Compound  Theory  Remark  Reaction energy E_rxn, non-interacting separate adsorbates [eV]
the reaction CH3Cl* → CH3* + Cl* on Al/Sc-terminated Al3Sc(111)  r2SCAN+rVV10//rev-vdW-DF2  not checked against measurements  -1.83